First-principles data

ordered CdAs0.5P0.5 in P21/c, temperature: 900, bands: hse06, carriers: electrons, doping: 19 by AMSET without the carriers' screening of phonons (r2SCAN's bands fitted to HSE06's, with spin-orbit coupling) → Seebeck coefficient calculated with AMSET at 900 K and an electron concentration of 10¹⁹ cm⁻³ -425 μV/K, peak n-type thermoelectric power factor S²σ at 900 K from AMSET 37.9 μW/(cm K²), maximum n-type power factor along the best axis at 900 K (AMSET) 41.9 μW/(cm K²), AMSET peak σS² along the most favourable axis divided by σS² along the least favourable axis at equal n-type doping and 900 K 1.3, maximum figure of merit zT under electron doping at 900 K using an assumed lattice thermal conductivity 1.74
AsLaS in Pnma, temperature: 900, bands: hse06, carriers: electrons, doping: 19 by AMSET without the carriers' screening of phonons (r2SCAN's bands fitted to HSE06's, with spin-orbit coupling) → Seebeck coefficient calculated with AMSET at 900 K and an electron concentration of 10¹⁹ cm⁻³ -387 μV/K, peak n-type thermoelectric power factor S²σ at 900 K from AMSET 28.8 μW/(cm K²), maximum n-type power factor along the best axis at 900 K (AMSET) 66.1 μW/(cm K²), AMSET peak σS² along the most favourable axis divided by σS² along the least favourable axis at equal n-type doping and 900 K 15.4, maximum figure of merit zT under electron doping at 900 K using an assumed lattice thermal conductivity 1.30